Simulation summary

Tc2P3 (technetium phosphide) (C2/m), (100) surface plane, 20.4 Å thick layer by vdW-DF2 => near-Fermi-level density of states (DOS, window half-width ≈ 0.2 eV) 0.395 states/eV per atom
WNi4 (I4/m), (101) surface, 11.9 Å film by HSE06 hybrid DFT => near-Fermi-level density of states (DOS, window half-width ≈ 0.2 eV) 0.475 states/eV per atom